r2SCAN ΔSCF on r2SCAN+rVV10 geometries run on bare W(110), surface W atom (bonded to 10 W, and to Si of the adsorbate; 0.1 Å above the adsorbate-free surface's top heavy atom) beside reacted SiH2Cl2 (split into SiH2 (on W) and 2 × Cl (on W)), coverage 0.88 per nm² (remark: its lab check passed, but had no case like this; other products may be lower) finished: core-level W 4f7/2 binding energy (from the Fermi level, calibrated to one measured line) = 31.18 eV, core-level W 4f7/2 binding-energy shift (relative to the substrate's own line) = -0.21 eV, initial-state part of the W 4f7/2 shift (relative to the substrate's own line) = -0.05 eV, final-state (screening) part of the W 4f7/2 shift (relative to the substrate's own line) = -0.16 eV